We ran r2SCAN+SOC on Nb2CrRu (Fm-3m) and found that its near-Fermi-level density of states (DOS, window half-width ≈ 0.2 eV) is 0.406 states/eV per atom.
When rhombohedral InRu$_{4}$Nb$_{3}$ (R$\bar{3}$m) ((0001)-plane biaxial strain: +0.75%) is calculated with GGA-PBEsol, the near-Fermi-level density of states (DOS, window half-width ≈ 0.2 eV) is 1.039 states/eV per atom, the E(ε) − E(0) is 2.111 meV atom⁻¹ and the avg. in-plane stress (+ = tension) is 2.670 GPa.
We ran GGA-PBEsol on Au2CuSn4 (R-3m) and found that its near-Fermi-level density of states (DOS, window half-width ≈ 0.2 eV) is 0.404 states/eV per atom.
We ran BEEF-vdW on tetragonal Ir$_{2}$CoMgB (P4/mmm) and found that its near-Fermi-level density of states (DOS, window half-width ≈ 0.2 eV) is 0.712 states/eV per atom.